Task: estimate the HSE06+D3(BJ) result for C6H22Br4N2Sn (P-1).
Answer: calculated band gap 5.18 eV

Q: What does DFT-r2SCAN give for Pt4Cu3 (I4/mmm)?
A: The formation energy is -0.10 eV per atom.

Task: estimate the DFT-r2SCAN result for GaAl3BAs5 (R3m) (R3m-type order, 21% pairs of dissimilar atoms).
Answer: volume 21.1 Å³ per atom

Task: estimate the TASK result for PdAu3Sn6 (P3m1) (-2.4% biaxial strain parallel to (0001), zero out-of-plane strain) (remark: doubtful: the average over energy may be far from the value at the Fermi level itself, and can even change the other way).
Answer: density of states within about 0.2 eV of the Fermi level 0.354 states/eV per atom